| Compound | Functional | Result |
|---|---|---|
| Σ11(113) copper grain boundary containing interstitial carbon at position 1 in a 4-fold supercell | r2SCAN | E_seg per defect -0.771 eV; grain boundary energy 0.0652 J m⁻²; excess volume 0.221 Å; specific resistance 0.3545 fΩ m² |
| O2 on Rh(111) precovered with 1/4 ML O | PET-MAD (a learned potential) | activation barrier for dissociation of O2 0.00 eV; energy change on dissociative chemisorption of O2 -4.46 eV |
| substitutional boron impurity at the a-Ti0.62(Si,Ge)0.38-on-Si0.5Ge0.5 contact (sample 1, atomic plane 3, Si site 2, first shell of 2 Ge and 2 Si) | PET-MAD (a learned potential, unrelaxed) | segregation energy with respect to a bulk site 0.0456 eV |
| a Σ7(123) grain boundary in Mo with S in hole 1 and S for its tight atom | PET-MAD (a learned potential) | E_seg per defect -1.92 eV; excess volume 1.26 Å |